Simulation summary

compound & symmetry & case & functional & remark & result \\
\hline
Ru(acac)3 adsorbed on Si0.5Ge0.5(100)-(2×1), with one H on each dimer atom & - & molecularly adsorbed at 0.41 per nm² & r²SCAN+rVV10 & one random arrangement of the alloy & distortion energy of the surface on adsorption 0.02 eV; deformation energy of the adsorbate 0.03 eV; interaction energy of the deformed adsorbate and surface -0.73 eV; E_ads,nl (nonlocal dispersion part of the adsorption energy) -0.62 eV \\
a-SiO2 slab with a surface OH concentration of 4.1 per nm² & - & reaction O-H* + O-SnI3* → (O)2SnI2* + HI (later ligand exchange; following O-H* + SnI4 → O-SnI3* + HI; the grafted Sn is bonded to one O of the surface), 1.45 nm² surface cell & rev-vdW-DF2//r²SCAN+rVV10 & not checked against measurements; one patch of a glass that a learned potential made & ΔE_rxn (to separated products) 1.42 eV; reaction energy with the products still adsorbed 1.08 eV; energy change on desorption of the product molecule (adsorbed → gas) 0.34 eV \\
HfZrO4 (HZO) & Pc, no. 7 & Ga incorporated on the Hf sublattice neighboring Y incorporated on the Hf sublattice (Ga_Hf–Y_Hf), polar orthorhombic phase, Hf and Zr in alternate (001) planes, charge -1, spin 1/2, about C1 symmetry, nucleus: Y with 7 O at 2.15 to 2.52 Å, part of the defect, 2.52 Å from the atom with the most spin & PBEsol on HSE06 geometries & a lower, rearranged state exists; the isotropic part lacks core polarization & isotropic part of the ⁸⁹Y hyperfine tensor 0.51 MHz; Y-89 axial HFCC b (A∥ = a_iso + 2b) -1.14 MHz \\
the gas-phase dissociative electron attachment e⁻ + PdCl2(cod) → PdCl(cod)⁻ (rearranged) + Cl & - & cod: 1,5-cyclooctadiene & B2GP-PLYP-D3(BJ)//ωB97X-D3(BJ) & not checked against measurements & thermochemical reaction threshold ΔE(0 K) 0.88 eV \\
Ru(C6H6) + CH4 → RuH(C6H6)(CH3) (gas phase, oxidative addition) & - & - & ωB97X-D3(BJ) & - & C–H interatomic distance for the bond undergoing reaction in the second reactant 1.10 Å; BO_Mayer(C–H) of the reacting bond in reactant 2 1.00; q_Hirshfeld(C) in reactant 2 -0.17 e \\
Mo(C6H6)2* → Mo(C6H6)* + C6H6* on CO-precovered Mo(321) (6.6 CO/nm²) & - & 1.67 nm² surface supercell & harmonic transition-state theory on optB88-vdW//rev-vdW-DF2 & the same calculation in rev-vdW-DF2 missed its lab check on clean surfaces' barriers; a bond is so stretched that an adsorbate may be little more than its pieces; the saddle has no imaginary mode on a rigid slab; a lower path may have been missed; may be too fast, as any rise to the separated fragments isn't counted & log10 of the rate constant of the forward reaction in s⁻¹ at 200 °C 6.1; log10 of the rate constant of the forward reaction in s⁻¹ at 300 °C 7.3; log10 of the rate constant of the forward reaction in s⁻¹ at 400 °C 8.1 \\
a-InGaZnO (In:Ga:Zn = 3:1:1) & - & O atom (bonded to 3 In and 1 Ga; to 3 In without the defect; 2.66 Å from the defect) at an O vacancy holding two H (charge +2; as one H on metal and a hydroxyl; the missing O was bonded to 2 In and 1 Ga; nearest metals Ga at 1.7 Å, In at 2.3 Å, In at 2.9 Å, In at 3.3 Å and Zn at 3.4 Å) & HSE06 on r²SCAN geometries & such values missed their lab check; a learned potential made the glass; includes a lasting rearrangement of the glass & ¹⁷O quadrupole coupling C_Q (eQV_zz/h) 1.98 MHz \\
dissociation of adsorbed SiHN(CH3)2 into adsorbed SiN(CH3)2 and H on the Co/Si-terminated CoSi2(110) surface & - & - & r²SCAN+rVV10//rev-vdW-DF2 & the same calculation in rev-vdW-DF2 missed its lab check & forward barrier E_a,fwd, referenced to the adsorbed reactant 0.03 eV \\
HCl adsorbed on Al-terminated D023-ZrAl3(110) & - & - & rev-vdW-DF2 & this method missed its lab check & E_ads (negative if bound) -0.26 eV \\
(2×1)-reconstructed silicon (100) surface with one bromine atom bonded to each dimer atom & - & one impact of a neutral 25 eV Cl atom, normal incidence, impact parameter 0.93 Å to Br (2.1 Å above the top) and 0.70 Å to Si (at the top), slab at 0 K, depths below the host's highest atom, negative above it & r²SCAN molecular dynamics & one trajectory, not a mean & ΔPE at 0.8 fs -0.30 eV; ΔPE at 6.1 fs -0.35 eV; ΔPE at 11.5 fs -0.35 eV; ΔPE at 16.9 fs 0.76 eV; ΔPE at 22.7 fs 8.15 eV; ΔPE at 25.8 fs 10.90 eV \\
Nb(CH3)3Cl2 adsorbed on Si-terminated NbSi2(10-12) precovered with 9.8 H per nm² & - & 1.53 nm² surface supercell & rev-vdW-DF2 & this method missed its lab check on clean surfaces; the layer rearranges into a higher form than its reference, and a lower one may exist & E_ads (negative if bound) -1.09 eV; adsorption energy difference from the bare surface (positive if weaker) 0.63 eV \\
WOCl4 adsorbed on Si-terminated tetragonal WSi2(112) precovered with 12.1 O per nm² & - & 1.24 nm² cell & optB88-vdW//rev-vdW-DF2 & the same calculation in rev-vdW-DF2 missed its lab check on clean surfaces; the surface itself rearranges; it may split as it lands; an adsorbed state may be short-lived; may include a further rebuilding of the surface; the clean surface was searched harder than the layer; it binds differently on the clean surface & adsorption energy difference from the bare surface (positive if weaker) 0.80 eV \\
AlF3 & - & recoiling F atom, α-AlF3 structure, bonded to 2 Al, 176-atom cell at 0 K, kicked about 3° off [10-10], 49° from pointing at a bonded neighbour, on a line that passes 0.3 Å from the F atom 5.0 Å ahead, one trajectory after a recoil of 29.7 eV & r²SCAN molecular dynamics & - & potential energy relative to the perfect crystal at 340.71 fs 10.98 eV \\
F monomer on Rh(100) & - & - & transition-state theory on PBEsol with r²SCAN+rVV10's prefactor & the same calculation in r2SCAN+rVV10 missed its lab check on barriers & single-path hopping rate in the most favorable direction at 25 °C 3.8e+09 s⁻¹; single-path hopping rate in the most favorable direction at 100 °C 1.7e+10 s⁻¹; single-path hopping rate in the most favorable direction at 250 °C 9.6e+10 s⁻¹; single-path hopping rate in the most favorable direction at 400 °C 2.5e+11 s⁻¹ \\
monoclinic hafnium oxide & P21/c, no. 14 & S incorporated on the O sublattice neighboring a Hf vacancy (S_O–V_Hf), charge -1, spin 1/2, on the O site with 3 Hf at a mean 2.08 Å, about C1 symmetry, nucleus: S with 1 O at 1.61 Å and 2 Hf at 2.77 to 3.30 Å, part of the defect and with the most spin & DFT-HSE06 & this charge is never the stable one & C_Q(³³S) 47.0 MHz; EFG asymmetry (V_xx − V_yy)/V_zz 0.84; integrated spin magnetization in the atom's Voronoi volume 0.625 electrons; atomic s spin population ρ_s (PAW sphere) 0.017 electrons; p contribution to the site's PAW-sphere spin magnetisation 0.419 electrons; d-projected spin magnetization within the atom's PAW sphere 0.005 electrons \\
pristine copper (100) substrate & - & surface Cu atom (bonded to H and 8 Cu; level with the adsorbate-free surface's top heavy atom; one of 6 alike) beside the adsorbed product of the step H2 → H* + H* (H2 dissociates at a bond to H), 0.99 nm⁻² coverage & PBEsol ΔSCF on r²SCAN+rVV10 geometries & the product may have lower forms & Cu 2p3/2 core-level binding energy relative to E_F (calibrated against one experimental peak) 932.60 eV; Cu 2p3/2 BE shift from the substrate signal -0.21 eV \\
AlN (aluminum nitride) & - & Ti incorporated on the Al sublattice neighboring interstitial H (Ti_Al–H_i), charge -1, spin 1/2, about Cs symmetry, nucleus: Ti with 1 H at 1.73 Å and 4 N at 1.99 to 2.13 Å, part of the defect and with the most spin & r²SCAN on HSE06 geometries & not checked against measurements & ⁴⁷Ti quadrupolar coupling constant -55.8 MHz \\
NH2/NH-terminated β-Si3N4(10-10) (4.5 NH2/nm², 4.5 NH/nm²) & - & etch step (*N)SiF3 + HF(g) + H2O(g) → *NH + H2O(g) + SiF4(g) (HF breaking the last Si-N back bond, with H2O as the proton's relay; once the site has reacted with 2 HF; the site also has a dative bond to *NH2), 1.32 nm² supercell & transition-state theory on r²SCAN+rVV10 & this method missed its lab check on barriers & decadic logarithm of the barrier-crossing rate constant in s⁻¹ from the adsorbed state at 25 °C -4.8; decadic logarithm of the barrier-crossing rate constant in s⁻¹ from the adsorbed state at 250 °C 2.6; decadic logarithm of the barrier-crossing rate constant in s⁻¹ from the adsorbed state at 600 °C 6.4 \\
hexagonal ZrB2 (zirconium diboride) & P6/mmm, no. 191 & In diffusion by exchange with a vacancy, at a Zr lattice site with a paired Zr vacancy, rich limits bounded by the pure elements or by spontaneously forming vacancies, no competing compounds included & RPBE on r²SCAN geometries & the same calculation in r2SCAN missed its lab check; may not be converged with the cell's size; diffusion in real samples may be far faster & activation energy of diffusion with equilibrium vacancies, Zr-rich 9.94 eV; activation energy of diffusion with equilibrium vacancies, B-rich 6.95 eV \\
bare (-111) surface of the monoclinic polymorph of ZrO2 & - & ordered monolayer of the carboxylic acid C7H5F9O2 (R-COOH → RCOO* + H*, R = 1H,1H,2H,2H-perfluorohexyl, H* on a surface anion), molecular coverage 2.25 nm⁻², 1 per periodic cell & rev-vdW-DF2 & not checked against measurements & per-molecule reaction energy ΔE_r (from the uncoated surface and gaseous reactant, ΔE_r < 0 favorable) -2.76 eV; ΔE_rxn per unit area (vs uncoated surface + gas, negative if exothermic) -6.2 eV/nm² \\
Al(CH3CH(CH2)CH3)I adsorbed on Al/Cu-terminated θ-CuAl2(101) & - & - & optB88-vdW//rev-vdW-DF2 & the same calculation in rev-vdW-DF2 missed its lab check & ΔE_form (ref. Al(s), CH4(g), HI(g), H2(g)) 0.13 eV \\
IrCl(CO)3* → Ir(CO)3* + Cl* on Ir(111) precovered with 7.8 O/nm² & - & 1.03 nm² surface supercell & RPBE//rev-vdW-DF2 & - & forward barrier E_a,fwd, referenced to the adsorbed reactant 0.74 eV; E_TS relative to the gas-phase reactant 0.69 eV; E_TS(covered) − E_TS(clean), both relative to the gas phase 2.13 eV \\
amorphous In-Ga-Zn oxide (In:Ga:Zn = 5:1:6) & - & O atom (bonded to 1 In and 3 Zn; 3.37 Å from the defect) at an O vacancy holding one H (charge -1; as H on metal; the missing O was bonded to 3 In and 1 Zn; nearest metals Zn at 1.7 Å, In at 1.9 Å, In at 2.7 Å, Zn at 3.1 Å and In at 3.2 Å) & LAK on r²SCAN geometries & such values missed their lab check; a learned potential made the glass; metals trap two of the electrons, and in HSE06 such forms are almost never as stable as charge +1 & ¹⁷O quadrupole coupling C_Q (eQV_zz/h) -1.80 MHz \\
hexagonal AlCTi2 (10-10) & P63/mmc, no. 194 & MAX-phase structure, 15.9 Å slab, relaxed in the 1×1 cell, a corrugated cut whose sides interlock by 0.88 Å, with Al outermost on both sides, for the Al atom 2.37 Å below the outermost atom & DFT-r2SCAN & r2SCAN probably overstates the clean faces' magnetism & outward displacement from the ideal bulk position -0.14 Å; displacement parallel to the surface from the ideal bulk site 0.00 Å; Bader effective charge Q -0.74 e; d_min(Al-Al) 2.818 Å \\